DFT results

gaseous MoCl4(OEt), name: tetrachloro(ethoxo)molybdenum by ωB97X-D3(BJ) → highest Hirshfeld atomic spin density on any Cl atom 0.07, integrated Hirshfeld spin density on the ethoxo ligand -0.02
gaseous ScCl3(CO)⁺, doublet, cation of: carbonyltrichloroscandium by ωB97X-D3(BJ) → highest Hirshfeld atomic spin density on any Cl atom 0.50, carbonyl ligand Hirshfeld spin population 0.00
gaseous TaCl4(OSiH3)⁻, doublet, anion of: tetrachloro(siloxo)tantalum by ωB97X-D3(BJ) → highest Hirshfeld atomic spin density on any Cl atom 0.07, Hirshfeld spin population on the siloxo ligand 0.01
gaseous BCl3(thf)⁺, doublet, cation of: trichloro(tetrahydrofuran)boron by ωB97X-D3(BJ) → highest Hirshfeld atomic spin density on any Cl atom 0.51, Hirshfeld spin population on the tetrahydrofuran ligand 0.00
gaseous MoCl4(OiPr), name: tetrachloro(isopropoxo)molybdenum by ωB97X-D3(BJ) → highest Hirshfeld atomic spin density on any Cl atom 0.07, Hirshfeld fragment spin of the propan-2-olato ligand -0.02
gaseous MoCl4(OiPr)⁻, triplet, anion of: tetrachloro(isopropoxo)molybdenum by ωB97X-D3(BJ) → highest Hirshfeld atomic spin density on any Cl atom 0.10, Hirshfeld fragment spin of the propan-2-olato ligand 0.06
gaseous MoCl4(PMe3)⁺, doublet, cation of: tetrachloro(trimethylphosphine)molybdenum by ωB97X-D3(BJ) → highest Hirshfeld atomic spin density on any Cl atom 0.08, sum of Hirshfeld atomic spin populations over the PMe3 ligand -0.01